Calculated properties

We ran PBEsol on HSE06 geometries on a complex of a nitrogen-for-oxygen substitution and a fluorine-for-oxygen substitution (N_{O}–F_{O}) in InGaZnO₄ (P2/m) (Ga and Zn ordered in rows, charge +1, spin 1/2, on the O site with 2 Ga and 2 Zn at a mean 2.03 Å and the O site with 3 In and 1 Zn at a mean 2.12 Å, about Cs symmetry, nucleus: In with 5 O at 2.10 to 2.20 Å and 1 F at 2.30 Å, 3.3 Å from the atom with the most spin) and found that its quadrupole coupling eQVzz/h of ¹¹⁵In is 177 MHz and its net spin on the atom (in its Voronoi cell) is -0.001 electrons.